otherwise H-passivated Si(001)-(2×1) surface, band of the Si-C stretch of CH3 bonded to Si (one mode per cell) at the reacting site after the step SiH3CH3(g) → SiH3* + CH3* (at the two atoms of one dimer (bare Si and bare Si)), simulation cell of 2.4 nm² | rev-vdW-DF2 (remark: the product may have lower forms) | harmonic vibrational wavenumber ν̃ 660 cm^-1
a-SiO2 with 4.1 surface OH sites per nm², band of the rock of CH3 bonded to N (mixed with the antisymmetric deformation of CH3 bonded to N; the highest in wavenumber of 3 such; one mode per cell) at the reacting site before the step O-H* + (O)2Hf(C5H5)(NMe2)* → (O)3Hf(C5H5)* + HNMe2 (earlier: HfCp(NMe2)3 binds at O-H and loses NMe2 as HNMe2, then the grafted group loses NMe2 as HNMe2 to another O-H), simulation cell of 1.5 nm² | PBEsol (remark: such values missed their lab check in r2SCAN+rVV10; one small patch, and a learned potential made the glass) | harmonic vibrational wavenumber ν̃ 1234 cm^-1
β-Si3N4(0001) with 6.0 NH2/nm² and 6.0 NH/nm², band of the wag of NH2 bonded to Hf and Si (mixed with the twist of NH2 bonded to Hf and Si; the highest in wavenumber of 3 such; one mode per cell) at the reacting site before the step N-HfCl3* + N2H4 → N-HfCl2(NHNH2)* + HCl (earlier: HfCl4 binds at N-H and loses Cl as HCl), simulation cell of 1.5 nm² | rev-vdW-DF2 (remark: such values missed their lab check in r2SCAN+rVV10) | harmonic vibrational wavenumber ν̃ 925 cm^-1
a-InGaZnO4 with 6.9 surface OH sites per nm², band of the bend of OH bonded to Ga and In (the higher in wavenumber of 2 such; one mode per cell) at the reacting site after the step O-H* + O-MoO2Cl* → (O)2MoO2* + HCl (earlier: MoO2Cl2 binds at O-H and loses Cl as HCl), simulation cell of 1.2 nm² | rev-vdW-DF2 (remark: such values missed their lab check in r2SCAN+rVV10; one small patch, and a learned potential made the glass; the product may have lower forms) | harmonic vibrational wavenumber ν̃ 1048 cm^-1
adsorbate-free Ru(0001), band of the C-H stretch of CH3 bonded to Ru and Si (the higher in wavenumber of 2 such; 2 modes per cell) at the reacting site after the step SiHMe3 → SiMe3* + H*, simulation cell of 1.0 nm² | rev-vdW-DF2 (remark: such values missed their lab check in r2SCAN+rVV10; the product may have lower forms) | intensity-weighted average harmonic wavenumber 2936 cm^-1
GaN, Cd-S pair (Cd_Ga–S_N), charge 0, Cs symmetry, local vibrational mode: the 2nd highest of 3, in a phonon gap | HSE06 at r²SCAN's lattice (remark: its lab check passed, but had no case like this) | ω_harm 419 cm^-1